First-principles data

According to PET-OMat-S (machine-learned potential), Ca4FeO5 (space group I4/m) has a volume per atom of 13 Å^3/atom.
At the r2SCAN level, a (010) film of BaZnP (barium zinc phosphide) (about 12 Å thick (on the ordered crystal's own axes), with Hg for the outermost Zn) shows an IP of 3.2 eV.
At the SOGGA level, the (110) surface of Ti2Nb2CN3 (space group P4/mmm) (4.3 Å film) shows a DOS near EF (about ±0.2 eV) of 0.616 states/eV per atom.
According to HSE06, TiCoGe (titanium cobalt germanide) (space group No. 36) has a DOS near EF (about ±0.4 eV) of 0.590 states/eV per atom.
At the MACE-MPA-0 (machine-learned potential) level, a neutral Ga vacancy (site 2 of 4) in La2Au3Ga5 (space group P-4m2) (30-atom cell, from the pure elements) shows a defect formation enthalpy ΔHf of 0.7 eV.
At the HSE06 level, Pb substituting for Si in YRuPdSi₂ (yttrium ruthenium palladium silicide) (space group No. 119) (1 in 10) shows a DOS near EF (about ±0.4 eV) of 0.315 states/eV per atom.
According to PBEsol, the neutral Be vacancy (12-fold site) in Be-Zr compound Be₁₇Zr₂ (space group No. 166) (38-atom cell, Be-rich) has a defect formation enthalpy ΔHf of 2.1 eV.
According to PBEsol+D3(BJ), a neutral Al interstitial in MgAl2Se4 (space group I-4) (35-atom cell, from the pure elements) (remark: doubtful: it includes the strain energy of another functional's geometry) has a defect formation enthalpy ΔHf of 2.7 eV.
At the PET-OMat-S (machine-learned potential) level, the neutral Hf vacancy in half-Heusler HfRuSb (24-atom cell, from the pure elements) shows a defect formation enthalpy ΔHf of 3.0 eV.
According to HSE06, the (110) face of Ti-Ta-Mo compound TiTaMo₂ (space group No. 99) (11.1 Å film) (remark: doubtful: it includes the strain energy of another functional's geometry) has an E_surf of 2.6 J/m².
According to HSE06, the neutral Nb vacancy (site 2 of 2) in Nb₄AuZnC₂ (niobium gold zinc carbide) (space group No. 187) (32-atom cell) has a DOS near EF (about ±0.4 eV) of 0.404 states/eV per atom.
According to r2SCAN, Ba substituting for Y in YAlO₃ (yttrium aluminum oxide) (space group No. 62) (1 in 8) has an a-axis lattice constant of 5.334 Å, a cell parameter along the b axis of 7.432 Å, a c-axis lattice parameter of 5.239 Å, an average distance from the impurity site to the 8 nearest atoms of 2.614 Å and a change in average atomic volume of 2.027 %.
At the DD-r2SCANH level, LiInRh₄O₈ (lithium indium rhodium oxide) (space group No. 216) shows a calculated largest gap near EF of 2.293 eV and a calculated energy gap between occupied and unoccupied states of 2.293 eV.
According to LDA, a neutral Ga-on-Sb antisite (site 7 of 7) in In6GaSb7 (space group P1) (28-atom cell, from the pure elements) (remark: doubtful: it includes the strain energy of another functional's geometry) has a defect formation enthalpy ΔHf of 1.4 eV.
According to PBEsol, the neutral Ca vacancy in Ca-Pd-Zn-Al compound Ca₂PdZn₃Al₄ (space group No. 115) (30-atom cell, from the pure elements) (remark: doubtful) has a defect formation enthalpy ΔHf of 3.2 eV.
At the PBEsol level, the neutral U vacancy in USbTe (space group No. 129) (24-atom cell) (remark: doubtful) shows a total spin moment per cell of 15.11 μB.